Simulation summary

HfZrO4 (Pc), complex of Mg replacing Hf and a H interstitial, net spin 1 μB at charge -2 and 0 μB at charge -3
functional: HISS
remark: one charge is never the lowest (negative U); the pair isn't bound at some charges; this method missed its lab check
(2−/3−) CTL above the VBM: 3.87 eV
(2−/3−) CTL below the CBM: 2.63 eV